Simulation summary

amorphous HfO$_{2}$ film on amorphous InGaZnO$_{4}$, added F atom (bonded to 2 Hf at 2.06 to 2.26 Å with an angle of 119°; 2.7 Å into the amorphous HfO2 from the interface) at an O vacancy with added 2 F (charge +2; 0.9 Å into the amorphous HfO2 from the interface) in a stack
functional: HSE06
remark: one small model of the interface; includes a wider rearrangement of the stack; atoms move off their sites
fluorine partial atomic charge (IAO scheme, ground state): -0.51 e

model 3 of the SiO$_{2}$/Si(001) interface, added F atom (bonded to 1 Si at 1.58 Å; 5.4 Å into the amorphous SiO2 from the interface) at an O dangling bond (backed by one Si) with F in place of the O (charge 0; 5.4 Å into the amorphous SiO2 from the interface) in a stack
functional: HSE06
remark: one small model of the interface
fluorine partial atomic charge (IAO scheme, ground state): -0.55 e